## diamond cubic Si (No. 227), Cr in an interstitial position, charge +1, spin 5/2, about Td symmetry, nucleus: Si with 4 Si at 2.36 Å, 6.09 Å from the atom with the most spin, mean of 24 alike
r2SCAN on HSE06 geometries results
remark: the isotropic part lacks core polarization
²⁹Si a_iso: -0.79 MHz
b(²⁹Si) (A∥ = a + 2b): -0.14 MHz